Crystal  Symmetry  Case  Theory  Remark  Theoretical largest energy gap near the Fermi level [eV]  Theoretical ε(lowest unoccupied) − ε(highest occupied) [eV]  observed
monoclinic InGa<sub>5</sub>N<sub>6</sub>  Cm, No. 8  -  HSE06@PBE  -  2.226  2.226  -
alpha-V2O5  Pmmn  neutral O vacancy (3-fold site), 28-atom cell  PBE+D3(BJ)  doubtful: the moment doesn't fit the electron count, so bands are partly filled on this k-mesh  1.127  0.000  undoped V2O5 (Pmmn): band gap 2.23 eV
W4S3Se5  Pm  neutral W vacancy (site 2 of 4), 24-atom cell  PBEsol0  -  0.993  0.993  -
rock-salt lead monotelluride  -  bromine replacing tellurium, 1 in 16  WC  -  0.232  0.000  undoped PbTe (rock-salt, Fm-3m): band gap 0.3 eV